HSE06 ΔSCF run on SiO2 on Si(001) under 1.5% biaxial compression, Si atom (bonded to 1 H at 1.47 Å, 1 O at 1.65 Å and 2 Si at 2.28 to 2.31 Å; bonded to the added O; 1.2 Å into the Si from the interface) at interstitial O (charge 0; 0.1 Å into the Si from the interface) in a stack (remark: atoms' shifts narrowly missed their lab check; one small model of the interface; the frozen core made Si's shifts 12% too large in test molecules) finished: Si 2p core-level shift (CLS) referenced to the same atom in the defect-free cell = 0.90 eV
PBEsol ΔSCF on HSE06 geometries run on SiO2/4H-SiC(11-20) interface, Si atom (bonded to 3 O at 1.62 to 1.63 Å and 1 Si at 2.35 Å; 1.3 Å from the defect's centre; 5.1 Å into the amorphous SiO2 from the interface) at an O vacancy (charge 0; 4.4 Å into the amorphous SiO2 from the interface) in a stack (remark: atoms' shifts narrowly missed their lab check; one small model of the interface; the frozen core made Si's shifts 12% too large in test molecules) finished: Si 2p core-level shift (CLS) referenced to the same atom in the defect-free cell = -0.45 eV, contribution of initial-state effects to the silicon 2p XPS shift compared with the same atom without the defect = -0.04 eV, contribution of final-state screening to the silicon 2p XPS shift compared with the same atom without the defect = -0.41 eV